Within LDA, a neutral C-on-Ge antisite (C_Ge) (3-fold site) in monoclinic SnSi4C3Ge2 (Cm) (30 atoms per supercell) is found to have a mean density of states in a window of roughly ±0.4 eV centred on EF of 0.119 states/eV per atom. Within PBE, Ga substituting for Si in GeSiC (C2/m) (8.33% Ga) is found to have a cell parameter a of 11.49 Å, a lattice parameter b of 3.390 Å, a lattice parameter c of 5.026 Å, a mean distance between the dopant and the closest atom of 2.036 Å and a volume change per atom of 0.259 %.